DFT results

Crystal & Symmetry & System & Method & Remark & Cleavage energy [J/m²] \\
\hline
In$_2$SeS & P3m1 & two-dimensional structure, thickness 1 layer & PET-OMat-S+D3(BJ) (machine-learned potential) & - & 0.31 \\
InTe & R3m & sheet, 2 layers & r2SCAN+D3(BJ) & doubtful: it includes the strain energy of another functional's geometry & 0.22 \\
Sn$_2$GeSe$_6$ & C2/m & two-dimensional structure, thickness 1 layer & r2SCAN+D3(BJ) & - & 0.31 \\
HfZrS$_4$ & C2/m & two-dimensional structure, thickness 1 layer & LDA & - & 0.26 \\